1. amorphous LaAlO3, reaction Al-O + H2 → Al-H + H-O of one molecule with one Al-O bond, at one 1.78 Å bond picked as typical, with the attacked Al bonded to 4 O, and the leaving O to 2 Al and 1 La at angles of 114° and 122° to the bond, at the transition state: r²SCAN+rVV10 (remark: a learned potential made the glass; other bonds change too) imaginary wavenumber ν̃‡ with the spectator glass atoms fixed 281 cm^-1, Al(attacked)–O(leaving) distance 2.81 angstrom, interatomic distance from the attacked Al center to the attacking H of the reacting molecule 1.78 angstrom, interatomic distance between the reacting molecule's attacking H and the migrating H 0.83 angstrom, distance of the transferred hydrogen atom from the leaving oxygen atom 1.53 angstrom
2. glassy GeS2, reaction Ge-S + NH3 → Ge-NH2 + H-S of one molecule with one Ge-S bond, in the activated complex for reaction at Ge in 4-fold S coordination, cleaving a typical 2.22 Å bond to S that links 2 Ge at an angle of 100°: r²SCAN+rVV10 (remark: a learned potential made the glass; other bonds change too; the highest of 2 saddles) imaginary wavenumber ν̃‡ with the spectator glass atoms fixed 59 cm^-1, Ge(attacked)–S(leaving) distance 3.07 angstrom, Ge···N separation of the attacked centre and the guest molecule's N 1.97 angstrom, separation of the migrating hydrogen from the molecule-derived nitrogen 1.04 angstrom, distance of the transferred hydrogen atom from the leaving sulfur atom 2.04 angstrom